Simulation summary

L12 FeNi3 (Pm-3m) by PW91 -> D(E) averaged from about 0.2 eV below to about 0.2 eV above EF 0.807 states/eV per atom, Fermi-surface average of vF 2.991 10⁵ m/s, spin polarisation of the electronic states near the Fermi level -61.74 %, shear modulus (VRH average) 94.29 GPa, VRH Young's modulus 243.7 GPa, elastic stiffness constant C11 275.0 GPa; vs observed: C11 = 246 GPa (298 K)